Crystal & Space group & System & Method & Remark & Result & experiment \\
\hline
Au2 Ge1 S2 Se2 Sr1 & P2$_{1}$2$_{1}$2 & - & HSE06 & - & volume 26.8 Å³/atom & - \\
In1 Sb1 Sn1 & F$\bar{4}$3m & - & r2SCAN & - & DOS within ~0.2 eV of E$_{F}$ 0.659 states/eV per atom; Fermi velocity averaged over the Fermi surface 9.507 10⁵ m/s & - \\
Co2 Ir1 Rh1 Ta4 & Amm2 & in the Zr$_{4}$IrRhCo$_{2}$ lattice & r2SCAN & - & DOS within ~0.2 eV of E$_{F}$ 0.599 states/eV per atom; spin polarization ratio near the Fermi energy 21.16 %; highest spin magnetic moment among all atomic sites 1.762 μB & - \\
tetra-auricupride (AuCu) & - & under biaxial strain of -1.5% in the (100) plane & optB88-vdW & - & calculated energy band gap 0.00 eV & - \\
Fe1 Mn1 & P4/mmm & - & PBEsol & doubtful & volume 10.1 Å³/atom & - \\
Hf3ZrIn2C2 & P-3m1 & P-3m1 order with 17% unlike pairs & PBEsol & - & formation energy -0.79 eV per atom & - \\
Ta1 Ti1 W6 & P4/mmm & - & PET-OMat-S (machine-learned potential) & - & lowest zone-center optical phonon frequency (negative if imaginary) 124.0 cm⁻¹ & - \\
B1 Ga1 In3 Sb5 & R3m & - & r2SCAN & - & cell parameter a 4.405 Å; c lattice constant 54.53 Å; crystallographic density D$_{x}$ 5.620 g/cm3; mean nearest-neighbor separation 2.633 Å; shortest In–neighbor distance in the first coordination shell 2.767 Å; distance from indium to the furthest atom in its first coordination sphere 2.827 Å & - \\
Ge2 Ni3 Si1 & P3m1 & - & PET-OMat-S (machine-learned potential) & - & bulk elastic modulus 113 GPa & - \\
Ti4AlN3 & P63/mmc & - & PBEsol & - & cell parameter a 2.965 Å; c lattice constant 23.25 Å; crystallographic density D$_{x}$ 4.885 g/cm3; mean nearest-neighbor separation 2.165 Å; shortest N–neighbor distance in the first coordination shell 2.050 Å; distance from nitrogen to the furthest atom in its first coordination sphere 2.119 Å & a = 2.99, c = 23.37 Å, density 4.7 g/cm³ (413 MAX phase) \\
Al5 Ni1 Ti4 & P4/mmm & - & MS1 & - & DOS within ~0.2 eV of E$_{F}$ 0.633 states/eV per atom & - \\
Mo3PtB4 & Pmmm & +1.5% uniaxial strain along [100] & PET-OMat-S (machine-learned potential) & - & strain energy 1.741 meV/atom; σ (uniaxial, tension positive) 3.585 GPa & - \\